- Au5AgZn (P4/mmm, no. 123): PET-OMAD-S (machine-learned potential) G_H 29.17 GPa, isotropic Young's modulus in the Voigt–Reuss–Hill (VRH) scheme 81.67 GPa, C11 166.7 GPa, C12 130.5 GPa, C13 123.7 GPa, C33 144.5 GPa
- MgYZn2Ga (I-4m2, no. 119), on the lattice of MgYZn2Pb: r2SCAN lowest Γ-point phonon frequency excluding acoustic modes (imaginary reported as negative) 65.17 cm^-1